We ran r2SCAN on Ag impurity in Rh (Fm-3m, No. 225) (remark: this method missed its lab check on differences between solutes) and found that its equilibrium vacancy-mechanism diffusion activation energy Q, measured from its lowest-energy site is 3.48 eV.